At the ωB97M-V//r2SCAN+rVV10 level, an inhibitor layer of HCOOH (bound by HCOOH + OH* → CHO2* + H2O) on a-SiO₂ (4.1 OH/nm²) (1.45 nm² cell) (remark: r2SCAN+rVV10 missed its lab check on layers' densities and losses; one patch of a glass that a learned potential made; the full layer is unfavourable at 200 °C and 100 Pa; the slab has a lower form) shows a saturation packing density, limited by available sites or by a loss of over 0.6 eV in energy gain relative to the first molecule of 4.1 molecules per nm².
At the optB88-vdW//rev-vdW-DF2 level, CHCHCHCCHO* → CCHCHCCHO* + H* on Ir(111) (remark: not checked against measurements) shows an energy of reaction with all species adsorbed separately of 0.08 eV.